First-principles data

PBEsol ΔSCF on r2SCAN geometries run on bixbyite In2O3 (Ia-3, no. 206), C–Zn complex (CO–ZnIn), charge +3, on the In site with 6 O at 2.13 to 2.23 Å, atom: Zn with 1 C at 1.91 Å and 3 O at 1.95 to 1.98 Å, part of the defect (remark: such values missed their lab check, which had only other elements) finished: core-level Zn 2p binding-energy shift (relative to Zn on In's site at charge -1) = 1.82 eV
rev-vdW-DF2 run on adsorbate-free Ru(0001), band of the twist of CH2 bonded to N and Ru (mixed with the rock of CH2 bonded to N and Ru; rock of CH3 bonded to N; one mode per cell) at the reacting site after the step NMe2* → MeN=CH2* + H* (earlier: NMe2 is adsorbed alone), cell area 1.0 nm² (remark: not checked against measurements; the product may have lower forms) finished: infrared intensity (per cell, field normal to the surface) = 0.0 km/mol
rev-vdW-DF2 run on bare Ir(111), ordered monolayer of the carboxylic acid C11H5F17O2 (R-COOH → RCOO* + ½ H2, R = 1H,1H,2H,2H-perfluorodecyl), 3.14 molecules per nm², 2 per cell (remark: this kind of calculation missed its lab check) finished: monolayer thickness (from the uncoated surface's top atom to the molecules', not counting H) = 14.0 Å
HSE06 run on hexagonal BN, Si–vacancy complex (SiB–VB), at the measured lattice, charge -3, spin 1/2, about C1 symmetry, nucleus: N with 2 B at 1.41 to 1.45 Å and 1 Si at 1.71 Å, 1.71 Å from the atom with the most spin finished: isotropic ¹⁴N hyperfine coupling a = 5.54 MHz, axial ¹⁴N hyperfine coupling b (A∥ = a + 2b) = 1.86 MHz, net spin on the atom (in its Voronoi cell) = 0.032 electrons, net s spin on the atom (in its PAW sphere) = 0.002 electrons, net p spin on the atom (in its PAW sphere) = 0.019 electrons
BEEF-vdW on rescaled rev-vdW-DF2 geometries run on Sc on one N site 4.3 Å below the TiN(100) surface, Sc does not stay on-site when relaxed (remark: the same calculation in rev-vdW-DF2 missed its lab check on pure metals) finished: substitution energy (Sc taken from solid Sc, N returned to gaseous NH3 minus 3/2 H2) = 9.53 eV
HSE06 (relaxed in HSE06) run on oxygen interstitial (O_i) in amorphous In-Zn oxide with In:Zn = 2:1, site hosting a peroxide (O₂²⁻) unit at defect charge 0, one O lying 2.11 and 2.23 Å from two In atoms, the other 1.97 Å from Zn and 2.20 Å from In (remark: a learned potential made the glass; not checked against measurements, and a related check on crystals missed; one site in one model; includes a lasting rearrangement of the glass) finished: effective correlation energy U = -0.52 eV
RPBE//rev-vdW-DF2 run on Mo(PhEt)2 adsorbed on Mo(110) precovered with 0.6 PhEt per nm², 1.75 nm² cell, PhEt: ethylbenzene (remark: the same calculation in rev-vdW-DF2 missed its lab check on clean surfaces) finished: adsorption energy (negative if bound) = 0.45 eV, change in adsorption energy from the clean surface (positive if weaker) = 0.24 eV
DD-r2SCAN run on diamond cubic Si (Fd-3m), N on Si's site next to Sn on Si's site, net spin 0 μB at charge +1 and 1 μB at charge 0 finished: mass-weighted displacement ΔQ between the charge states (+1/0) = 2.53 amu^½ Å, largest displacement of an atom between the charge states (+1/0) = 0.34 Å
r2SCAN on HSE06 geometries run on wurtzite AlN (P63mc), W on Al's site, charge +2, spin 1/2, about Cs symmetry, nucleus: N with 1 W at 1.94 Å and 3 Al at 1.94 to 1.95 Å, 1.94 Å from the atom with the most spin finished: quadrupole coupling eQVzz/h of ¹⁴N = -0.84 MHz, net spin on the atom (in its Voronoi cell) = 0.069 electrons
scalar-relativistic r2SCAN run on Re–Ir pair (neutral atoms, isolated), most stable electronic state found finished: energy of the next electron configuration found above the lowest (1 Å apart) = 0.13 eV, energy of the next electron configuration found above the lowest (1.1 Å apart) = 0.24 eV, energy of the next electron configuration found above the lowest (1.2 Å apart) = 0.44 eV, energy of the next electron configuration found above the lowest (1.3 Å apart) = 0.01 eV, energy of the next electron configuration found above the lowest (1.4 Å apart) = 0.07 eV, energy of the next electron configuration found above the lowest (1.5 Å apart) = 0.05 eV
harmonic transition-state theory on r2SCAN+rVV10//rev-vdW-DF2 run on SiH3CH3* → SiH2CH3* + H* over Si-terminated CoSi2(111) in the presence of 3.6 CO per nm², surface cell area 1.12 nm² (remark: the same calculation in rev-vdW-DF2 missed its lab check on clean surfaces' barriers) finished: log10 of the forward rate constant in s⁻¹ (200 °C) = 7.3, log10 of the forward rate constant in s⁻¹ (300 °C) = 8.2, log10 of the forward rate constant in s⁻¹ (400 °C) = 8.8, log10 of the backward rate constant in s⁻¹ (300 °C, per site at unit coverages) = 3.0
r2SCAN run on Y_Ru substitutional defect in amorphous Ru50Zr50, averaged over the different sites (remark: not checked against measurements; a learned potential made the glass; only 1 site gave a value; sites were chosen for an easy hop of the host's atom) finished: barrier to hop into a neighbouring Ru vacancy = 0.21 eV
PBEsol on HSE06 geometries run on baddeleyite (ZrO2), Ga–La complex (GaZr–LaZr), charge -1, spin 1/2, about C1 symmetry, nucleus: Zr with 7 O at 2.03 to 2.37 Å, 2.14 Å from the atom with the most spin (remark: this charge is never the stable one; the isotropic part lacks core polarization) finished: axial ⁹¹Zr hyperfine coupling b (A∥ = a + 2b) = -0.59 MHz
r2SCAN-D4/SMD//B3LYP-D4 run on Si–O bond cleavage in SiH(GeH3)2-OH (a cluster model of SiGe) by F⁻ in aqueous solution, with 3 extra explicit water molecules and 1 M etchant, via an associative route (remark: this method missed its lab check) finished: Gibbs energy of the reactant complex relative to the separated reactants (25 °C) = 13.8 kJ/mol, Gibbs energy of the first transition state relative to the separated reactants (Si-F forms, 25 °C) = 36.6 kJ/mol, Gibbs energy of the intermediate relative to the separated reactants (adduct, 25 °C) = 23.4 kJ/mol, Gibbs energy of the product complex relative to the separated reactants (25 °C) = 82.9 kJ/mol
HISS run on wurtzite GaN, Sc–N complex (Sc_Ga–N_i), N↑ − N↓ equivalent to 1 μB at q = 0 and 0 μB at q = -1 finished: mass-weighted displacement ΔQ between the charge states (0/-1) = 3.51 amu^½ Å, largest displacement of an atom between the charge states (0/-1) = 0.57 Å
r2SCAN ΔSCF on r2SCAN+rVV10 geometries run on monoclinic HfO2(-111) fluorinated to 18.3 F atoms/nm², N atom (bonded to 2 C and Si) of intact adsorbed SiH3(NiPr2), θ = 0.76 nm⁻² (remark: not checked against measurements; the surface is metastable, as it has a lower form; a bond of the surface opens) finished: core-level N 1s binding-energy shift (relative to N bonded to 2 C and Si in gaseous SiH3(NiPr2)) = 0.22 eV, initial-state part of the N 1s shift (relative to N bonded to 2 C and Si in gaseous SiH3(NiPr2)) = 1.32 eV, final-state (screening) part of the N 1s shift (relative to N bonded to 2 C and Si in gaseous SiH3(NiPr2)) = -1.10 eV